First-principles data

Formula; Symmetry; Method; Result
thorium oxysulfide; P4/nmm, no. 129; DFT-r2SCAN; "average on-site harmonic force constant for thorium 225 N/m; average on-site harmonic force constant for oxygen 149 N/m; average on-site harmonic force constant for sulfur 109 N/m"
Hg4OF6; P6_3mc, no. 186; DFT-r2SCAN; "average on-site harmonic force constant for mercury 138 N/m; average on-site harmonic force constant for oxygen 197 N/m; average on-site harmonic force constant for fluorine 61 N/m"
PtAlCrO6; P4_2nm, no. 102; DFT-r2SCAN; "average on-site harmonic force constant for platinum 744 N/m; average on-site harmonic force constant for aluminum 265 N/m; average on-site harmonic force constant for chromium 363 N/m; average on-site harmonic force constant for oxygen 269 N/m"
Ba3Ta2MoO9; P-3m1; r2SCAN+U; "average on-site harmonic force constant for barium 99 N/m; average on-site harmonic force constant for tantalum 426 N/m; average on-site harmonic force constant for molybdenum 351 N/m; average on-site harmonic force constant for oxygen 174 N/m"